Simulation summary

VPdAs (P-62m, #189) | DFT (LDA) | elastic shear modulus 55 GPa | Young's modulus (Y) 149 GPa
MnRhTe (F-43m, #216) | DFT-r2SCAN | incompressibility 115 GPa